Simulation summary

* monoclinic HfO2, F_O-F_i, charge +1, spin 1/2, on the O site with 3 Hf at a mean 2.08 Å, about C1 symmetry, nucleus: F with 3 Hf at 2.15 to 2.43 Å and 1 F at 2.29 Å, part of the defect, 3.69 Å from the atom with the most spin: HSE06 (remark: a lower, rearranged state exists; in a test radical the isotropic part was over 25% off the all-electron value) principal ¹⁹F hyperfine value (smallest in size) -1.77 MHz, principal ¹⁹F hyperfine value (middle in size) 2.10 MHz, principal ¹⁹F hyperfine value (largest in size) -3.66 MHz, core-polarization part of the isotropic ¹⁹F hyperfine coupling -0.70 MHz